r²SCAN gives dilute-limit Ta incorporation in B20 CoSi a Si-site substitutional solution enthalpy of Ta of 0.55 eV, a ΔH_sol(Ta on Si site) at saturation of 1.72 eV, a misfit volume of substitutional tantalum on the silicon sublattice of 8.4 Å^3 and an Eb(Ta_Si–vacancy) of 0.25 eV.